substrate-free HfO₂ film 6 cation layers thick, cut parallel to the (010) plane of the monoclinic P21/c crystal, double-sided HF adsorption, 1 per side per 26 Å² cell | LDA on r2SCAN+rVV10 geometries (remark: not checked against measurements; sensitive to the arrangement of H) | unsigned vacuum potential jump ΔV_vac between opposite faces: 0.00 eV
freestanding ZrO₂ membrane with (110) faces and 8 cation layers, derived from the tetragonal P42/nmc polymorph, indexed in a 3.6 × 3.6 × 5.2 Å basis, double-sided H₂O adsorption, 2 per side per 26 Å² cell | r2SCAN on r2SCAN+rVV10 geometries (remark: not checked against measurements; sensitive to the arrangement of H) | unsigned vacuum potential jump ΔV_vac between opposite faces: 0.00 eV